HfZrNbN3 (space group I4mm), (110) surface, 6.7 Å film by PW91 => work function 2.24 eV
Bi₂Sb₂STeSe₄ (space group Pm) by HSE06@PBE => calculated E_g 0.52 eV
L12 Cu₃Pt, (111) face, 10.8 Å slab by GGA-PBE => calculated E_g 0.00 eV; vs measured: bulk Cu3Pt (ordered L1_2, Pm-3m): band gap 0 eV (metallic, no gap)
HgMnSSe (space group P3m1), (112̄0) face, 4.1 Å slab by GGA-PBEsol => EA 4.42 eV
copper tantalum selenide (space group P4̄3m) by r²SCAN (remark: doubtful: it includes the strain energy of another functional's geometry) => formation enthalpy -0.60 eV per atom
ordered Ge₀.₅Sn₀.₅O₂ (space group Cmmm), (010) face, 10.0 Å slab by GGA-PBE => average nearest-neighbor distance 1.957 Å, film thickness measured between the outermost atomic centers 9.128 Å, shortest interatomic distance d_min 1.873 Å
In (space group Im-3m), Ag substituting for In, 1 in 32 by GGA-PBE (remark: doubtful: it includes the strain energy of another functional's geometry) => substitution energy 0.04 eV
Mg2Ag5 (space group Immm) by EAM (force field) (remark: doubtful: it relaxed to a cell whose proportions differ from the given one's by over 8%) => G_VRH 20.65 GPa, Young's modulus E in the Hill approximation 56.12 GPa, Hill-averaged Poisson ratio 0.359
ordered AlP₀.₂As₀.₈ (space group I4̄m2) by GGA-PBEsol => bulk elastic modulus 75 GPa
antimony trisulfide (space group R3̄m) by rev-vdW-DF2 (remark: doubtful: the gap is so narrow that the bands may be inverted) => electron band mass 0.18 mₑ
TiPbCl₆ (space group R3) by PBE+D3(BJ) => formation enthalpy -1.52 eV per atom
lithium hexafluoroarsenate (space group R3̄), Si-on-As substitution (Si_{As}), 1 out of 4 by r²SCAN => net spin magnetic moment per cell 1 μ_B, maximum site-projected spin moment 0.153 μ_B
AlGa₂InAs₄ (space group R3m), (112̄0) face, 10.3 Å slab by GGA-PBE => average nearest-neighbor distance 2.496 Å, film thickness measured between the outermost atomic centers 9.266 Å, shortest interatomic distance d_min 2.445 Å
β-NaFeO2-type magnesium silicon nitride, (100) face, 5.3 Å slab by GGA-PBE => average nearest-neighbor distance 1.750 Å, film thickness measured between the outermost atomic centers 3.555 Å, shortest interatomic distance d_min 1.656 Å
FeCrTe₂ (space group Imm2), (010) face, 11.4 Å slab by AM05 => N(E) within ~0.2 eV of E_F 0.690 states/eV per atom, spin polarization near the Fermi level -16.97 %, maximum site-projected spin moment 4.137 μ_B
B₃NP₂ (space group Imm2) by LAK (remark: doubtful: it includes the strain energy of another functional's geometry) => formation enthalpy -0.39 eV per atom